[r2SCAN+rVV10 with HSE06 band edges] Ba₂OTe(001) with an AlP(110) overlayer: valence band offset (AlP relative to Ba₂OTe) = -0.816 eV, conduction band offset (AlP relative to Ba₂OTe) = -0.966 eV
[r2SCAN+rVV10 with HSE06 band edges] Te(10-10) with a CaMg₂Sb₂(10-11) overlayer: valence band offset (CaMg₂Sb₂ relative to Te) = 0.331 eV, conduction band offset (CaMg₂Sb₂ relative to Te) = 1.09 eV
[r2SCAN+rVV10 with HSE06 band edges] Ca₂SiO₄(100) with a CaSe(100) overlayer: valence band offset (CaSe relative to Ca₂SiO₄) = 2.44 eV, conduction band offset (CaSe relative to Ca₂SiO₄) = -0.644 eV
[r2SCAN+rVV10 with HSE06 band edges] SrBi₂O₄(100) with a BeS(110) overlayer: valence band offset (BeS relative to SrBi₂O₄) = 0.287 eV, conduction band offset (BeS relative to SrBi₂O₄) = 0.832 eV
[r2SCAN+rVV10 with HSE06 band edges] Cu₂ZnSiS₄(010) with a TaVO₅(010) overlayer: valence band offset (TaVO₅ relative to Cu₂ZnSiS₄) = -2.64 eV, conduction band offset (TaVO₅ relative to Cu₂ZnSiS₄) = -1.84 eV
[r2SCAN+rVV10 with HSE06 band edges] Fm-3m ZrO2(110) on P-1 HfZrO4(001) [baddeleyite (001)]: valence band offset (ZrO₂ relative to HfZrO₄) = 0.0393 eV, conduction band offset (ZrO₂ relative to HfZrO₄) = -0.334 eV
[r2SCAN+rVV10 with HSE06 band edges] R-3m MgAl2Se4(0001) on R-3m RbTbS2(0001) (remark: 4f levels left out): valence band offset (MgAl₂Se₄ relative to RbTbS₂) = -1.44 eV, conduction band offset (MgAl₂Se₄ relative to RbTbS₂) = -2.61 eV
[r2SCAN+rVV10 with HSE06 band edges] hexagonal MoTe₂(0001) with a KErS₂(10-14) overlayer, fit 2 (remark: 4f levels left out): valence band offset (KErS₂ relative to MoTe₂) = -0.313 eV, conduction band offset (KErS₂ relative to MoTe₂) = 1.68 eV
[r2SCAN+rVV10 with HSE06 band edges] Si(110) with a NaHoS₂(10-14) overlayer, fit 3 (remark: 4f levels left out): valence band offset (NaHoS₂ relative to Si) = -2.15 eV, conduction band offset (NaHoS₂ relative to Si) = -0.156 eV
[r2SCAN+rVV10 with HSE06 band edges] Ga₂AsP(001) [zincblende (100)] with an YN(100) overlayer: valence band offset (YN relative to Ga₂AsP) = -0.967 eV, conduction band offset (YN relative to Ga₂AsP) = -1.66 eV
[r2SCAN+rVV10 with HSE06 band edges] PbClF(001) with an InGaP₂(001) [zincblende (100)] overlayer: valence band offset (InGaP₂ relative to PbClF) = 2.71 eV, conduction band offset (InGaP₂ relative to PbClF) = 0.203 eV
[r2SCAN+rVV10 with HSE06 band edges] InSb(110) with a Li₂AgSb(110) overlayer: valence band offset (Li₂AgSb relative to InSb) = 0.822 eV, conduction band offset (Li₂AgSb relative to InSb) = 1.40 eV
[r2SCAN+rVV10 with HSE06 band edges] InPS₄(100) with a SrSe(100) overlayer: valence band offset (SrSe relative to InPS₄) = 2.19 eV, conduction band offset (SrSe relative to InPS₄) = 1.66 eV
[r2SCAN+rVV10 with HSE06 band edges] GdAlO₃(001) with a Si(110) overlayer (remark: 4f levels left out): valence band offset (Si relative to GdAlO₃) = 4.43 eV, conduction band offset (Si relative to GdAlO₃) = -1.29 eV [measured: the interface of Si with GdAlO3 (hexagonal): conduction band offset = 2.1 eV (GdAlO3's edge is the higher, film, internal photoemission)]
[r2SCAN+rVV10 with HSE06 band edges] BaO(100) with a LaCuOSe(102) overlayer: valence band offset (LaCuOSe relative to BaO) = 1.48 eV, conduction band offset (LaCuOSe relative to BaO) = 0.877 eV
[r2SCAN+rVV10 with HSE06 band edges] SiO₂(110) (I-42d) with a c-BN(110) overlayer: valence band offset (BN relative to SiO₂) = 1.92 eV, conduction band offset (BN relative to SiO₂) = -0.118 eV